- non-crystalline Ga2O3, O atom (neighbours Ga at 1.90 Å (which has 5 O), Ga at 1.90 Å (5 O), Ga at 1.95 Å (6 O)), sample 8, generated by quenching, no defect introduced: r²SCAN ΔSCF (remark: not checked against measurements; a learned potential made the glass) O 1s binding energy relative to the average for oxygen in the defect-free film -0.55 eV
- SiO2 on 4H-SiC(0001) and (000-1), O atom (bonded to 1 Si at 1.60 Å and 1 Sb at 2.01 Å with an angle of 112°; bonded to the added Sb; 2.9 Å into the amorphous SiO2 from the interface at the Si face (0001) of 4H-SiC) at a Si dangling bond (backed by three O) with Sb in place of the Si (charge 0; 4.8 Å into the amorphous SiO2 from the interface at the Si face (0001) of 4H-SiC) in a stack: HSE06 ΔSCF (remark: atoms' shifts narrowly missed their lab check; one small model of the interface) change in the same atom's O 1s binding energy on introducing the defect -1.00 eV
- tetragonal SrTiO3 (space group I4/mcm), Cr_Ti defect, charge +2, atom: O with 1 Cr at 1.71 Å, 1 Ti at 2.21 Å and 4 Sr at 2.78 to 2.84 Å, 1.7 Å from the defect: PBEsol ΔSCF on r²SCAN geometries (remark: such values missed their lab check; metastable, as the same atoms form a lower defect; less sure, as charge may have moved towards the hole) O 1s core-level shift relative to the same site in the perfect crystal 0.85 eV, O 1s core-level shift with respect to the site-averaged pristine bulk value 0.86 eV
- sapphire (Al2O3), Hf_Al–Zr_Al pair, charge -2, atom: O with 2 Al at 1.73 to 1.78 Å, 1 Hf at 2.11 Å and 1 Zr at 2.13 Å, 2.1 Å from the defect: r²SCAN ΔSCF (remark: such values missed their lab check) O 1s core-level binding energy shift from the defect-free crystal -1.88 eV, initial-state term of ΔEB(O 1s) (defective minus perfect crystal) -1.66 eV, ΔEB(O 1s) due to final-state effects (vs. the pristine host) -0.22 eV
- bare monoclinic HfO2(001), O atom (bonded to C, and to 2 Hf of the surface) of intact adsorbed CO2, coverage 0.95 per nm²: r²SCAN ΔSCF on r²SCAN+rVV10 geometries (remark: not checked against measurements; the surface is metastable, as it has a lower form) O 1s core-level shift (CLS) from the line of O bound to C in gas-phase CO2 -2.97 eV, O 1s CLS in the initial-state approximation, relative to O bonded to C in isolated CO2 molecules -0.28 eV, O 1s BE shift due to final-state effects, referenced to O bound to C in CO2 vapor -2.69 eV
- A-La2O3, Si_La–H_i pair, charge 0, atom: O with 5 La at 2.40 to 2.83 Å, 3.7 Å from the defect: HSE06 ΔSCF on r²SCAN geometries (remark: such values missed their lab check) O 1s core-level shift relative to the same site in the perfect crystal -0.30 eV, O 1s core-level shift with respect to the site-averaged pristine bulk value -0.56 eV
- amorphous In-Zn oxide (In:Zn = 1:2), O atom (neighbours Zn at 1.92 Å (which has 4 O), Zn at 1.93 Å (4 O), In at 2.08 Å (6 O)), defect-free, quenched sample 4: r²SCAN ΔSCF (remark: not checked against measurements; a learned potential made the glass) O 1s binding energy relative to the average for oxygen in the defect-free film -0.44 eV